Calculated properties

When a Hf atom (bonded to 4 Cl, and to Ni of the surface) of intact adsorbed HfCl4 on NiAl(110) (clean surface) (coverage 1.08 per nm²) is calculated with RPBE ΔSCF on r²SCAN+rVV10 geometries (remark: not checked against measurements; less sure for a transition metal in a compound), the Hf 4f7/2 CLS relative to Hf coordinated to 4 Cl in an isolated HfCl4 molecule, with the pre-adsorption surface work function added is -3.45 eV.
We ran rev-vdW-DF2//r²SCAN+rVV10 on MoOCl4 adsorbed on a full inhibitor layer of butanethiol (bound by BuSH → C4H9* + S* + ½ H2; 2.7 per nm²) on bare tungsten(110) (1.48 nm² cell) (remark: not checked against measurements; the inhibitors move aside, over an unknown barrier) and found that its adsorption energy of the intact molecule, negative when bound is -2.00 eV.
We ran r²SCAN+rVV10 on the reaction Si-Si + NH3 → Si-NH2 + H-Si of one molecule with one Si-Si bond in hydrogenated amorphous silicon, with 10% H (modelled as H12Si108) (at one 2.36 Å bond picked as typical, with the attacked Si bonded to 4 Si, and the leaving Si to 4 Si at angles of 88°, 102° and 111° to the bond) (remark: a learned potential made the glass; other bonds change too; some cells of the glass have a lower form; a higher saddle may lie on the way) and found that its ZPE correction to the TS energy (relative to the gas-phase molecule and the empty glass) is -0.12 eV.
When the exchange reaction HF + [WO2F2(OH)(H2O)]⁻ ⇌ H2O + [WO2F3(H2O)]⁻ in aq. solution is calculated with r²SCAN-D4/SMD//B3LYP-D4 with no outer waters (remark: not checked against measurements, and ωB97M-V/SMD's mean absolute error on binding constants is 8.1 log units), the decimal logarithm of the equilibrium constant K at 25 °C is 7.0.
When W in place of one Ti atom 3.8 Å below the Si/Ti-terminated Ti5Si3(0001) surface is calculated with r²SCAN+rVV10 on rescaled rev-vdW-DF2 geometries (remark: the same calculation in rev-vdW-DF2 missed its lab check on pure metals; the slab may have a lower magnetic state; not fully relaxed), the W-for-Ti substitution energy vs. solid tungsten and titanium is 0.58 eV.
We ran B2GP-PLYP-D3(BJ)//ωB97X-D3(BJ) on the gas-phase dissociative ionization e⁻ + ZrCl3(OSiMe3) → ZrCl3⁺ + OSiMe3 + 2 e⁻ (remark: not checked against measurements) and found that its thermochemical threshold Eth(0 K) is 13.80 eV.
When Ta at the Σ3 (111)[1-10] symmetric tilt grain boundary in bcc Mo (substituting for Mo 3.8 Å from the boundary plane, one solute atom per 0.69 nm²) is calculated with r2SCAN meta-GGA (remark: this method missed its lab check), the segregation energy relative to a substitutional site in bulk Mo (negative = favorable segregation) is 0.13 eV.
When [Ru(C2H7NO)(H2O)4]²⁺(aq) (octahedral, singlet, ligand bound by 1 alcohol OH and 1 amine N, protonated at coordinated alcohol O; ligand, in any protonation state: ethanolamine) is calculated with ωB97M-V/SMD//B3LYP-D4 with no outer waters, the Wiberg index of the ruthenium–amine nitrogen bond is 0.45, the Wiberg bond order from Ru to the ligand's alcohol OH is 0.30, the smallest Wiberg bond order among the Ru–OH2 bonds is 0.24 and the largest Ru–O(water) Wiberg bond index is 0.29.
When the complex formed by B incorporated on the Si sublattice and a N monovacancy in beta-Si3N4 (charge -1, spin 1/2, on the N site with 3 Si at a mean 1.73 Å, about Cs symmetry, nucleus: N with 3 Si at 1.71 to 1.81 Å, 1.81 Å from the atom with the most spin, mean of 2 alike) is calculated with HSE06 hybrid DFT (remark: this charge is never the stable one), the ¹⁴N isotropic hyperfine coupling constant is 9.18 MHz, the axial part b of the ¹⁴N hyperfine interaction (A∥ = a_iso + 2b) is 0.58 MHz, the ¹⁴N quadrupole coupling constant e²qQ/h is -2.29 MHz, the η_EFG is 0.15, the N↑ − N↓ in the atom's Voronoi cell is 0.013 electrons and the local s-channel spin population (PAW-sphere projection) is 0.003 electrons.
When cyclo[C(C)CHCHCHCH]* → cyclo[C(C)CCHCHCH]* + H* on Ir(111) is calculated with rev-vdW-DF2 (remark: not checked against measurements), the energy of reaction with all species adsorbed separately is 0.34 eV.
We ran PBEsol on r²SCAN geometries on Hg substituting for Zn at an intrinsic stacking fault (ISF) on (111) in ZnSe [F-43m] (charge 0) (remark: not checked against measurements) and found that its ΔE_seg (site adjacent to the fault plane, nearest position, negative = segregation favored) is -0.010 eV.
When tetragonal (P42/nmc) ZrO2 with Gd on 12.5% of the cation sites and compensating vacancies on 3.12% of the O sites (stress-free, one quasi-random Zr28Gd4O62 cell) is calculated with r2SCAN meta-GGA (remark: the same calculation in r2SCAN+rVV10 missed its lab check; the tetragonal cell is distorted, and is tetragonal only on average; the cell is held, and may deform if free), the average clamped static dielectric constant is 36.5, the smallest principal static relative permittivity, strain-clamped is 30.2, the median principal value of the static relative permittivity tensor, constant strain is 35.3 and the maximum principal value of the clamped static dielectric tensor (constant strain) is 44.0.
We ran r2SCAN meta-GGA on the complex formed by Zn at a substitutional site and a Cu interstitial defect in diamond cubic Si (in its lowest form at each charge) (remark: the spin is unsure) and found that its lowest eigenvalue of the elastic dipole tensor in charge state +1, with the Fermi level at the VBM (positive for lattice expansion) is 1.1 eV, its elastic dipole P_mid (intermediate eigenvalue, positive for outward expansion of the crystal), charge +1, EF = VBM is 1.1 eV and its most positive principal value of the elastic dipole tensor for charge state +1, Fermi level pinned at the VBM (positive for an expansive defect) is 11.0 eV.
We ran B2GP-PLYP-D3(BJ)//ωB97X-D3(BJ) on the gas-phase ion-pair formation e⁻ + NHMe → NMe⁺ (rearranged) + H⁻ + e⁻ (parent molecule: methylaminyl radical) (remark: not checked against measurements) and found that its thermochemical threshold Eth(0 K) is 10.61 eV.
When interstitial O in amorphous In-Ga-Zn oxide (In:Ga:Zn = 1:1:2) (at a site where it rests at charge 0 as a peroxide ion, with O bonded to Ga at 2.14 Å, Zn at 2.16 Å, In at 2.22 Å, and O bonded to Ga at 1.91 Å, Zn at 2.10 Å, Zn at 2.11 Å, Fermi level at the conduction band minimum, against ½O2) is calculated with HISS (remark: a learned potential made the glass; not checked against measurements, and a related check on crystals missed; one site in one model), the defect formation energy, q = 0 is 1.23 eV and the defect formation energy, q = -2 is -1.46 eV.
When the reaction Hf(Me2amd)* + F* + H(Me2amd)(g) → Hf(Me2amd)2* + HF(g) (Me2amd = N,N'-dimethylacetamidinate) at a top Hf atom (originally bonded to already come out onto the surface, 6.3 Å from its site, and has 6 F) on fluorine-terminated m-HfO2(-111) with a F surface density of 18.3 nm⁻² (in a rebuilt form of the surface, 1.31 nm² cell) is calculated with ωB97M-V//r²SCAN+rVV10 (remark: not checked against measurements; includes a rearrangement of the surface; the surface has many rebuilt forms, and lower ones may exist; the surface is metastable, as it has a lower form), the ΔE_uptake of the ligand is -0.89 eV.